aluminum thiophosphate [No. 23], (001) in-plane biaxial strain of +1.6% by r2SCAN+D3(BJ) -> longest distance from S to its first shell of neighbours 2.260 Å, strain normal to the (001) plane -1.957 %
Li<sub>2</sub>BiSbS<sub>4</sub> [No. 51], at 0.5 GPa by r²SCAN -> longest distance from S to its first shell of neighbours 2.872 Å, change in volume -0.804 %
PtPdSe<sub>2</sub>S<sub>2</sub> [No. 2] by rev-vdW-DF2 -> longest distance from S to its first shell of neighbours 2.368 Å
CdMg<sub>2</sub>ZnS<sub>3</sub>Se [No. 8], (001) in-plane biaxial strain of -2.4% by r²SCAN -> longest distance from S to its first shell of neighbours 2.533 Å, strain normal to the (001) plane 3.238 %